{"formula": "free-standing HfO2 slab (parent phase: polar orthorhombic Pca21, orientation: (111), cation layers: 6)", "case": "polar axis c, 1×2 cell, with 2 × (OH⁻ added on the positive face and H⁺ added on the negative face), doped with 2 La for Hf and 1 O vacancy per 90 Å² cell, dopants in the outermost cation layer at the polarization's positive face", "xc": "r2SCAN+rVV10", "remark": "not checked against measurements", "ECN_av(La)": 6.15, "mean La–ligand bond length [Å]": 2.438, "mean Bader charge q_B of lanthanum [e]": 2.19, "La–La nearest-neighbour separation [Å]": 7.22, "separation of the closest La–V_O pair [Å]": 3.48, "mean change in the vectors of bonds distant from the dopant sites [Å]": 0.00}